Calculated properties

LAK on r²SCAN geometries run on GaAs (F-43m) with Bi on 1.56% of the As sites (3.4×10²⁰ cm⁻³), periodic array of neutral dopants, at the undoped r2SCAN lattice, no spin-orbit coupling (remark: not checked against measurements) finished: VBM shift upon doping, with host-core alignment = 0.059 eV, spectral weight PKm(k) of the valence band edge state = 93 %, proportion of the VBM wavefunction residing on Bi = 5.4 %, CBM shift upon doping, with host-core alignment = 0.005 eV, Bloch character retained by the conduction band edge = 98 %, Bi character of the CBM = 0.4 %
LAK on r²SCAN geometries run on 3C-SiC (F-43m) with Sb on 1.56% of the Si sites (7.6×10²⁰ cm⁻³), periodic array of neutral dopants, at the undoped r2SCAN lattice, no spin-orbit coupling (remark: not checked against measurements) finished: VBM shift upon doping, with host-core alignment = -0.030 eV, spectral weight PKm(k) of the valence band edge state = 99 %, proportion of the VBM wavefunction residing on Sb = 0.6 %, CBM shift upon doping, with host-core alignment = -0.068 eV, Bloch character retained by the conduction band edge = 99 %, Sb character of the CBM = 4.7 %